Computed values

Q: What does r2SCAN on r2SCAN+rVV10 geometries give for the reaction La-O + HCl → La-Cl + H-O of one molecule with one La-O bond in vitreous La2Si2O7 (typical-bond average, N = 3) (remark: the same calculation in r2SCAN+rVV10 missed its lab check on reaction energies; a learned potential made the glass; the search is unsure in glasses with a metal; at some sites the attacked bond doesn't fully break; at some sites it includes a lasting rearrangement of the glass)?
A: The reaction energy relative to the gas-phase molecule and the pristine glass (negative = exothermic) is 0.23 eV.

Q: What does r2SCAN+rVV10//rev-vdW-DF2 give for the reaction Al(CH3CH(CH2)CH3)2(Me-amd)* → Al(CH3CH(CH2)CH3)2* + Me-amd* on Al-terminated Ni2Al3(10-11) (Me-amd: N,N'-dimethylacetamidinate) (remark: this method puts whole depositions too far uphill)?
A: The Δ_rE for separately adsorbed species is -0.42 eV.

Q: What does r2SCAN+rVV10//rev-vdW-DF2 give for the reaction Hf(N(CH3)2)3(NH3)* → Hf(HN(CH3)2)(N(CH3)2)2(NH2)* on Hf/N-terminated HfN(100) (remark: this method puts whole depositions too far uphill)?
A: The Δ_rE for separately adsorbed species is -0.76 eV.

Q: What does rev-vdW-DF2 give for *CH3N(CH2)CHCH(O)N(CH3)CH3 → *CH3N(CH)CHCH(O)N(CH3)CH3 + *H over Co(0001) (remark: not checked against measurements)?
A: The Δ_rE for separately adsorbed species is -0.24 eV.

Q: What does r2SCAN+rVV10 give for the etch step O3(g) → O (on 3 Ta) + O2 (near the surface, with no covalent bond to it) (O3 breaking its O-O bond) on clean Ta-terminated θ-TaN(0001) (surface unit cell of 0.89 nm²) (remark: not checked against measurements; its electronic state is in doubt; the surface is metastable, as it has a lower form)?
A: The energy of the product relative to the separated reactants is -7.76 eV.

Task: estimate the r2SCAN on r2SCAN+rVV10 geometries result for the reaction Si-CH3 + CH3OH → Si-OCH3 + CH4 of one molecule with one Si-CH3 bond in organosilicate glass (SiCOH) with one methyl group to three Si (modelled as Si30C10O55H30) (at one 1.84 Å bond picked for a low transition state, with the attacked Si bonded to 3 O and 1 C, and the leaving C to 3 H and 1 Si at angles of 110°, 111° and 112° to the bond) (remark: the same calculation in r2SCAN+rVV10 missed its lab check on reaction energies; the glass is a bond-switching model).
Answer: ΔE_rxn (vs. free molecule + empty glass, by-product removed to the gas phase, negative = favourable) -1.29 eV

Task: estimate the r2SCAN+rVV10//rev-vdW-DF2 result for the reaction Si2H6* → 2 SiH3* on Mo(321) precovered with 5.4 Si per nm² (1.11 nm² cell) (remark: not checked against measurements; an adsorbate has partly split; it may split as it lands; an adsorbed state may be short-lived).
Answer: Δ_rE for separately adsorbed species -1.01 eV

Task: estimate the optB88-vdW//rev-vdW-DF2 result for the elementary step cyclo[C(CHCH2)CH(O)CHCHCH]* → cyclo[C(CHCH)CH(O)CHCHCH]* + H* on the Rh(100) surface (remark: not checked against measurements).
Answer: Δ_rE for separately adsorbed species 0.08 eV